DFT results

crystal	system	functional	remark	interatomic distance d_P–O from the defect P, averaged over 4 adjacent O atoms [Å]
hafnon (HfSiO4)	P-Si pair (P_{Si}–Si_{Hf}), charge state +1, Cs symmetry	HSE06 at r²SCAN's lattice	the structure may be metastable in r2SCAN	1.534